crystal, symmetry, case, theory, ⁷⁵As nuclear quadrupole coupling constant [MHz], EFG asymmetry parameter η, Voronoi atomic spin population ρ [electrons], N_s↑ − N_s↓ in the atom's PAW sphere [electrons], p-projected spin magnetization within the atom's PAW sphere [electrons], d contribution to the site's PAW-sphere spin magnetisation [electrons]
zincblende GaAs, "F-43m, cubic", "As–B defect pair (AsGa–BGa), charge +1, spin 1/2, about Cs symmetry, nucleus: As with 1 B at 2.14 Å and 3 Ga at 2.49 Å, 3.43 Å from the atom with the most spin", HSE06, 31.8, 0.14, 0.021, 0.004, 0.006, 0.001